Ca10Bi4O3 (I4/mmm) | r2SCAN+rVV10 | intensity reflection coefficient at 450 nm 32 % | intensity reflection coefficient at 550 nm 25 % | intensity reflection coefficient at 633 nm 17 % | intensity reflection coefficient at 650 nm 15 %